First-principles data

| Formula | Symmetry | Theory | Result |
|---|---|---|---|
| LiNiSn | Pnma | r²SCAN | bulk modulus K 56 GPa |
| Te2O5 | P21 | diffusion Monte Carlo on cohesion (with LDA's fixed nodes) | DMC atomization energy per atom 3.41 eV per atom |